Computed values

Crystal & Space group & Case & Method & Remark & Result \\
\hline
Co₃NiSi₈ & Pmmm & neutral silicon vacancy (next to 2 Co and 2 Ni), 24-atom simulation cell, with respect to the elemental phases & PET-OMat-S (machine-learned potential) & - & formation enthalpy 1.8 eV \\
ordered In₀.₅Ga₀.₅S & P-6m2 & neutral gallium vacancy, simulation box of 32 atoms & PBE+D3 & doubtful: the moment doesn't fit the electron count, so bands are partly filled on this k-mesh & total magnetic moment per cell 0.799 μ_B; largest atomic spin magnetic moment 0.117 μ_B \\